Calculations on a (21-32) slab of SrNi₂Pt₃ (space group #191) with r2SCAN yield a surface energy of 1.71 J/m2.

Calculations on a (001) slab of Ba₃Lu₂O₆ (space group #139) with r2SCAN yield a surface energy of 0.70 J/m2.

Calculations on the (041) surface of Sr3Au2Zn3 (space group Cmcm) with r2SCAN yield a surface energy of 0.61 J/m2.

With r²SCAN+rVV10, we obtain for a (010) slab of TlAl₇Si₁₆O₄₀(O₂)₄ (space group #1) a surface energy of 0.12 J/m2.

Calculations on a (110) slab of ScHfAlSi₂ (space group #44) with r2SCAN yield a surface energy of 1.55 J/m2.

Calculations on a (121) slab of K₃InSb₂ (space group #72) with r²SCAN+rVV10 yield a surface energy of 0.32 J/m2.

Calculations on a (10-11) slab of ordered W₀.₅Mo₀.₅C (space group #187) with r2SCAN yield a surface energy of 3.61 J/m2.

With r²SCAN+rVV10, we obtain for a (110) slab of ordered Mg₀.₂₅Cd₀.₇₅Te (space group #121) a surface energy of 0.40 J/m2.

With r2SCAN, we obtain for a (010) slab of CaWO₄ (space group #13) a surface energy of 0.39 J/m2.

Calculations on a (111) slab of ScCoNiSn (space group #216) with r2SCAN yield a surface energy of 1.85 J/m2.

Calculations on a (20-1) slab of RhTe₇Se₃₂ (space group #1) with r²SCAN+rVV10 (remark: perhaps lowered by a distortion) yield a surface energy of 0.23 J/m2.

With r2SCAN, we obtain for a (110) slab of Ta₅GeB₂ (space group #140) a surface energy of 3.14 J/m2.

Calculations on a (0001) slab of TaRhGa (space group #189) with r2SCAN yield a surface energy of 2.21 J/m2.

Calculations on a (001) slab of Ca₂Nb₅O₉ (space group #123) with r2SCAN yield a surface energy of 1.02 J/m2.

Calculations on the (101) surface of MgPd6Sn (space group P4/mmm) with r2SCAN yield a surface energy of 1.45 J/m2.

With r2SCAN, we obtain for a (110) slab of MnNi₇ (space group #225) a surface energy of 2.43 J/m2.

With r2SCAN, we obtain for a (001) slab of Sc₂NiAl₈ (space group #123) (nonmagnetic calculation) a surface energy of 1.46 J/m2.

Calculations on a (01-15) slab of Sr₂PbV₂O₈ (space group #160) with r²SCAN+U yield a surface energy of 0.58 J/m2.

Calculations on the (111) surface of CaLaMgTaO6 (space group Pc) with r2SCAN yield a surface energy of 1.42 J/m2.

With RPBE, we obtain for a (11-1) slab of Cd₂InSb₅ (space group #12) (remark: perhaps lowered by a distortion) a surface energy of 0.08 J/m2.

With r2SCAN, we obtain for a (10-1) slab of Ag₁₆In₈B₈OS₃₁ (space group #1) a surface energy of 0.27 J/m2.

Calculations on a (20-21) slab of SbTe₂ (space group #164) with r²SCAN+D4 yield a surface energy of 0.24 J/m2.

With r2SCAN, we obtain for a (100) slab of ordered Sc₀.₂₅Al₀.₇₅N (space group #38) a surface energy of 1.92 J/m2.

Calculations on a (310) slab of FeIrO₄ (space group #109) with r2SCAN yield a surface energy of 1.51 J/m2.